| compound | symmetry | case | theory | remark | electron affinity [eV] | measured |
|---|---|---|---|---|---|---|
| AlGaO3 | R3c | (11-20) surface, 9.7 Å film | r²SCAN | - | 4.4 | - |
| Zr4SeS7 | - | nanosheet | GGA-PBE | - | 5.3 | - |
| trigonal SnSSe | No. 164 | nanosheet, 4 layers thick | PBE+D3(BJ) | - | 5.1 | - |
| Hg4ZnS5 | R3m | (11-20) surface, 4.2 Å film | HSE06+D4 | - | 4.0 | - |
| W2Mo2S5Te3 | Cm | sheet, 1 layer | PBE+D3(BJ) | doubtful | 3.4 | - |
| rhombohedral KNaI2(11-20) surface | No. 166 | 7.1 Å thin film | DFT-LDA | - | 1.7 | - |
| B3 ZnO(110) surface | - | 9.7 Å thin film | r²SCAN | - | 4.7 | ZnO (P63mc): electron affinity = 4.2 eV (approximate) |
| monoclinic In3GaSe4 | No. 8 | nanosheet, layer number N = 1 | r²SCAN+D3(BJ) | doubtful | 4.2 | - |